Simulation summary

With optB88-vdW//r2SCAN+rVV10, we obtain for the reaction [C8H18O3P]* + MoCl5 → Cl* + [C8H18O3P]MoCl4* at a full inhibitor layer of octylphosphonic acid (bound by OctPO3H2 → PC8H18O3* + ½ H2; 5.4 per nm²), less one molecule per cell, on clean (110) surface of tungsten (1.48 nm² cell) (remark: not checked against measurements; the reference layer relaxed to a lower form) an E(adsorbed products) − E(separated reactants) of -1.97 eV. With transition-state theory on optB88-vdW//r2SCAN+rVV10, we obtain for the reaction O-H* + LaCp3 → O-La(C5H5)2* + CpH (LaCp3 = tris(cyclopentadienyl)lanthanum) at a full inhibitor layer of aniline (bound by aniline + OH* → C6H6N* + H2O; 4.2 per nm²) on amorphous HfO₂ surface with an OH density of 6.7 nm⁻² (1.19 nm² cell, gas at 10 Pa) (remark: not checked against measurements; a surface atom is drawn up, over an unknown barrier; an unconfirmed saddle; one patch of a glass that a learned potential made; with estimated vibrations) a common logarithm of the forward reaction rate coefficient (per second, from the adsorbed state) at 250 °C of -12.1. Calculations on the reaction MoOF3* + H2 → MoHOF2* + HF on TiN(111) covered by a full O layer sitting where the next N layer would be, one-third H-terminated, with the O-MoOF₃* formed by O-H* + MoOF₄ → O-MoOF₃* + HF (0.93 nm² cell) with rev-vdW-DF2//r2SCAN+rVV10 (remark: not checked against measurements; the reference surface relaxed to a lower form) yield an apparent activation energy relative to the separated reactants of 1.18 eV, an E(adsorbed products) − E(separated reactants) of 0.90 eV, a ΔEr for non-interacting reactants going to non-interacting products of 1.12 eV and a byproduct desorption energy, E_des of 0.21 eV. Calculations on the reaction [C5H6O2]H* + HfCpCl3 → [C5H6O2]Hf(C5H5)Cl2* + HCl (HfCpCl3 = trichloro(cyclopentadienyl)hafnium) at a full inhibitor layer of acetylacetone (enol) (bound by Hacac → C5H7O2* + ½ H2; 2.5 per nm²) on clean (0001) surface of ruthenium (1.57 nm² cell, gas at 10 Pa) with transition-state theory on rev-vdW-DF2//r2SCAN+rVV10 (remark: not checked against measurements; from a constrained structure, not a true saddle; the products lie above the transition state; with estimated vibrations) yield a common logarithm of the forward reaction rate coefficient (per second, from the adsorbed state) at 250 °C of 6.3. Calculations on H2O adsorbed on a full inhibitor layer of trimethoxy(propyl)silane (bound by Si(nPr)(OMe)3 → SiC5H13O2* + CH3O*; 1.3 per nm²) on bare C54-TiSi2(001) (1.57 nm² cell) with transition-state theory on rev-vdW-DF2//r2SCAN+rVV10 (remark: r2SCAN+rVV10 missed its lab check on layers' densities and losses; the slab has a lower form) yield an Arrhenius E_des for intact molecular desorption at 250 °C of 0.70 eV, a log10 of the first-order rate constant for molecular desorption in s⁻¹ at 150 °C of 7.4, a log10 of the first-order rate constant for molecular desorption in s⁻¹ at 250 °C of 9.0, a log10 of the first-order rate constant for molecular desorption in s⁻¹ at 350 °C of 10.1 and a log10 of the first-order rate constant for molecular desorption in s⁻¹ at 450 °C of 10.8. Calculations on bis(cyclopentadienyl)ruthenium adsorbed on hydroxylated α-cristobalite SiO₂(101) (4.9 single silanols/nm²) (1.63 nm² cell) with r2SCAN+rVV10 yield a d_min(Ru_molecule–H_surface) of 2.63 Å and a net Bader charge on the adsorbed molecule of 0.06 e. Calculations on the reaction O-H* + MoCl5 → O-MoCl4* + HCl on rutile SnO₂(110) with 4.7 nm⁻² terminal OH and 4.7 nm⁻² bridging OH (1.29 nm² cell, gas at 10 Pa) with transition-state theory on HSE06-D3(BJ)//r2SCAN+rVV10 (remark: r2SCAN+rVV10 missed its lab check on sticking probabilities; other bonds change too; sensitive to the slab's thickness; the saddle may be that of another motion) yield a common logarithm of the rate coefficient for the reverse process (per second) at 250 °C of 10.0 and a log10 of the reactive uptake coefficient at 250 °C of 0.0. Calculations on the reaction O-H* + Hf(OtBu)4 → O-Hf(OtBu)3* + tBuOH (Hf(OtBu)4 = tetrakis(tert-butoxo)hafnium) on amorphous InGaZnO₄ surface with an OH density of 6.9 nm⁻² (2.33 nm² cell) with optB88-vdW//r2SCAN+rVV10 (remark: not checked against measurements; one patch of a glass that a learned potential made; the slab has a lower form) yield an E(adsorbed products) − E(separated reactants) of -2.77 eV, a ΔEr for non-interacting reactants going to non-interacting products of -2.01 eV and a byproduct desorption energy, E_des of 0.75 eV. Calculations on diethylzinc adsorbed on a full inhibitor layer of (dimethylamino)trimethylsilane (bound by SiMe3(NMe2) + H* → SiC3H9* + C2H7N; 2.7 per nm²) on amorphous Al₂O₃ surface with an OH density of 7.2 nm⁻² (1.11 nm² cell) with HSE06-D3(BJ)//r2SCAN+rVV10 (remark: not checked against measurements; one patch of a glass that a learned potential made; the slab has a lower form) yield a molecular E_ads, negative for exothermic adsorption of -0.79 eV. With transition-state theory on ωB97M-V//r2SCAN+rVV10, we obtain for the reaction N-H* + MoCp2H2 → N-MoH2(C5H5)* + CpH (MoCp2H2 = bis(cyclopentadienyl)dihydridomolybdenum) at a full inhibitor layer of acetic acid (bound by AcOH + NH2* → C2H3O2* + NH3; 4.3 per nm²), less one molecule per cell, on amorphous Si₃N₄ with 4.3 NH₂ and 4.3 NH per 100 Å² of surface (1.16 nm² cell, gas at 10 Pa) (remark: not checked against measurements; its edge-sharing tetrahedra may be unusually reactive; one patch of a glass that a learned potential made; the slab has a lower form; with estimated vibrations) a log10 of the net rate per site in s⁻¹ at 150 °C, ignoring competing reactions of -36.5, a log10 of the net rate per site in s⁻¹ at 250 °C, ignoring competing reactions of -29.9 and a log10 of the net rate per site in s⁻¹ at 350 °C, ignoring competing reactions of -25.3. Calculations on MoOCl4 adsorbed on H/Si(110) (1 H on each first-layer Si) (1.25 nm² cell, gas at 10 Pa) with transition-state theory on rev-vdW-DF2//r2SCAN+rVV10 (remark: not checked against measurements; an electron probably moves on adsorption) yield a log10 of the equilibrium site occupancy (fraction of sites) by the intact molecule at 250 °C, neglecting reactions of -7.4. Calculations on the reaction Ru(C5H5)(CO)2* + H2 → RuH(C5H5)(CO)2* + H* (with that H on an atom that held the fragment, and then RuC7H6O2 leaves to the gas) on amorphous WO3 with 4.1 OH per nm² (a model of tungsten's native oxide), carrying the product of O-H* + RuCpEt(CO)2 → O-Ru(C5H5)(CO)2* + C2H6 (1.46 nm² cell) with ωB97M-V//r2SCAN+rVV10 (remark: not checked against measurements; one patch of a glass that a learned potential made; the precursor's own reaction is doubtful) yield an activation energy from the adsorbed state of 1.11 eV, an apparent activation energy relative to the separated reactants of 1.00 eV, a reaction energy from the separated reactants to the adsorbed products, with the surface annealed of -0.21 eV, a ΔE_rxn (separated reactants → separated products, surface annealed) of 0.73 eV and a byproduct desorption energy, E_des of 0.95 eV. Calculations on the reaction Ru(tmm)(CO)3 → C7H5O3Ru* + H* (by C-H scission, and then H2O leaves to the gas; Ru(tmm)(CO)3 = tricarbonyl(trimethylenemethane)ruthenium) at a full inhibitor layer of 3-hexyne (bound by hexyne + H* → C6H11*; 2.8 per nm²) on wurtzite CoO(0001) with 5.7 bridging OH per nm² (a model of cobalt's native oxide) (1.40 nm² cell) with HSE06-D3(BJ)//r2SCAN+rVV10 (remark: not checked against measurements) yield an E(adsorbed products) − E(separated reactants) of 2.34 eV and a ΔEr for non-interacting reactants going to non-interacting products of 3.58 eV. Calculations on bis(cyclopentadienyl)dimethylhafnium adsorbed on a full inhibitor layer of acetic acid (bound by AcOH → C2H3O2* + ½ H2; 6.7 per nm²) on clean (111) surface of copper (1.48 nm² cell) with optB88-vdW//r2SCAN+rVV10 (remark: not checked against measurements) yield a molecular E_ads, negative for exothermic adsorption of -0.59 eV. With transition-state theory on ωB97M-V//r2SCAN+rVV10, we obtain for tetrakis(dimethylamido)hafnium adsorbed on a full inhibitor layer of aniline (bound by aniline + OH* → C6H6N* + H2O; 3.3 per nm²), less one molecule per cell, on OH-terminated hexagonal La₂O₃(0001) at a coverage of 10.0 OH nm⁻² (1.20 nm² cell, gas at 10 Pa) (remark: not checked against measurements; the slab has a lower form; the surface has many forms, and lower ones may exist; with estimated vibrations) a log10 of the equilibrium site occupancy (fraction of sites) by the intact molecule at 250 °C, neglecting reactions of -6.0. Calculations on tricarbonyl(trimethylenemethane)ruthenium adsorbed on a full inhibitor layer of aniline (bound by aniline + OH* → C6H6N* + H2O; 2.7 per nm²) on amorphous MoO₃, OH coverage 4.1 nm⁻² (native MoOx model) (1.46 nm² cell) with r2SCAN+rVV10 (remark: one patch of a glass that a learned potential made) yield a d_min(H_molecule–O_surface) of 2.30 Å, a Δz of the precursor's Ru from the undisturbed layer's top heavy atom, positive above it of -1.2 Å and a net Bader charge on the adsorbed molecule of 0.01 e. Calculations on the initial uptake of MoO2Cl2 with no inhibitor on bare WC(0001), ending in W versus amorphous HfO2 with 6.7 OH per nm² (precursor at 10 Pa) with transition-state theory on optB88-vdW//r2SCAN+rVV10 (no better than guessing on published processes) (remark: r2SCAN+rVV10 missed its lab check on sticking probabilities; first steps on ideal surfaces, not a film's selectivity; one patch of a glass that a learned potential made; this approach missed its lab check on selectivity; uptake on WC(0001) may be too high) yield a log10 of the uptake rate ratio, WC(0001) versus HfO₂, 250 °C of 0.0, a log10 of the uptake rate ratio, WC(0001) versus HfO₂, 400 °C of 0.0 and a log10 of the uptake rate ratio, WC(0001) versus HfO₂, 550 °C of 0.1.